Computed values

antipolar orthorhombic (Pbca) Hf0.25Zr0.75O2 with Ce on 3.12% of the cation sites, stress-free, one quasi-random Zr24Hf7CeO64 cell
functional: DFT (LDA)
smallest pseudocubic lattice constant: 4.993 Å
middle pseudocubic lattice parameter: 5.037 Å
longest edge of the pseudocubic cell: 5.211 Å

aqueous Si–N hydrolysis of the SiF3-NHSiH3 cluster model of SiN_x with water as the attacking species, 3 further explicit waters, in pure water, associative path
functional: DLPNO-CCSD(T)/CBS//B3LYP-D4 plus ωB97M-V/SMD solvation
remark: this method missed its lab check
free energy of the product complex with respect to the isolated reactants at 25 °C: -40.5 kJ/mol

a single W adatom on one layer of pseudomorphic Ag on Mo(110)
functional: RPBE
remark: the same calculation in r2SCAN+rVV10 missed its lab check on metal adatoms; the clean slab's structure differs between functionals; the added element's arrangement is assumed
atomic adsorption energy with respect to the isolated atom (negative means binding): -2.195 eV

amorphous In-Ga-Zn oxide (In:Ga:Zn = 1:1:2), Zn atom (neighbours O at 1.93, 1.98, 2.00 and 2.02 Å; nearest metal In at 2.99 Å; 2.81 Å from the defect) at interstitial H (charge +1; as a hydroxyl; nearest metals Zn at 2.6 Å, In at 2.6 Å, In at 2.8 Å, Zn at 2.8 Å and Ga at 3.0 Å)
functional: DFT-r2SCAN
remark: not checked against measurements; a learned potential made the glass; without the cell's charged background, about 0.2 eV higher per unit of positive charge; with the core hole its sign may differ
ΔEB(Zn 1s, initial state) with respect to the pristine-film Zn average: 0.14 eV
Zn 1s binding energy shift in the initial-state approximation, relative to the same atom without the defect: 0.39 eV